Simulation summary

Formula & Symmetry & System & Functional & (0001) out-of-plane strain [%] \\
\hline
MoSiC$_{2}$ & No. 156 & +0.75% biaxial strain in the (0001) plane & r2SCAN meta-GGA & -0.465 \\
PbSiP2 & P3m1 & -1% biaxial strain in the (0001) plane & PBE+D3(BJ) & 0.219 \\
α-Ti & No. 194 & +2.4% biaxial strain in the (0001) plane & DFT (PBEsol) & -1.850 \\
CdAl$_{2}$HfO$_{6}$ & No. 164 & +1.5% biaxial strain in the (0001) plane & DFT (PBE) & -1.400 \\